DFT results

Crystal, Symmetry, System, Functional, Remark, Result
α-alumina, R-3c, "La–Y complex (La_Al–Y_Al), charge +2, spin 1, about C1 symmetry, nucleus: O with 3 Al at 1.86 to 1.92 Å, 1 O at 2.11 Å and 1 La at 2.24 Å, 2.11 Å from the atom with the most spin", r2SCAN on HSE06 geometries, in a test radical the isotropic part was over 25% off the all-electron value, ¹⁷O hyperfine coupling (A_xx + A_yy + A_zz)/3 -38.2 MHz; electron–nuclear dipolar coupling constant T for ¹⁷O (A∥ = A_iso + 2T) -26.5 MHz
polar orthorhombic hafnium oxide, Pca21, "Ti dopant on a Hf site, charge +2, spin 1, about C1 symmetry, nucleus: O with 1 Ti at 1.91 Å and 2 Hf at 2.23 to 2.54 Å, 2.78 Å from the atom with the most spin", HSE06 hybrid DFT, "a lower, rearranged state exists; the electron may be partly the host's own", ¹⁷O hyperfine coupling (A_xx + A_yy + A_zz)/3 -25.7 MHz; electron–nuclear dipolar coupling constant T for ¹⁷O (A∥ = A_iso + 2T) -38.0 MHz; e²qQ/h for ¹⁷O -7.17 MHz; η_EFG 0.47; net spin within the atom's Voronoi cell 0.481 electrons; PAW-sphere s spin population of the atom 0.010 electrons
low quartz (silica), -, "As–Ga complex (As_Si–Ga_Si), charge -1, spin 1/2, about C1 symmetry, nucleus: O with 2 Si at 1.60 to 1.61 Å, 4.21 Å from the atom with the most spin", HSE06 hybrid DFT, this charge is never the stable one, ¹⁷O hyperfine coupling (A_xx + A_yy + A_zz)/3 -6.30 MHz; electron–nuclear dipolar coupling constant T for ¹⁷O (A∥ = A_iso + 2T) -1.95 MHz; e²qQ/h for ¹⁷O -4.88 MHz; η_EFG 0.40; net spin within the atom's Voronoi cell 0.011 electrons; PAW-sphere s spin population of the atom 0.001 electrons
tetragonal germanium dioxide, -, "Ru dopant on a Ge site, charge +1, spin 3/2, about D2h symmetry, nucleus: O with 2 Ge at 1.89 Å and 1 Ru at 1.94 Å, 1.94 Å from the atom with the most spin, mean of 2 alike", HSE06 hybrid DFT, -, ¹⁷O hyperfine coupling (A_xx + A_yy + A_zz)/3 -1.07 MHz; electron–nuclear dipolar coupling constant T for ¹⁷O (A∥ = A_iso + 2T) -3.99 MHz; e²qQ/h for ¹⁷O 7.23 MHz; η_EFG 0.28; net spin within the atom's Voronoi cell 0.086 electrons; PAW-sphere s spin population of the atom 0.001 electrons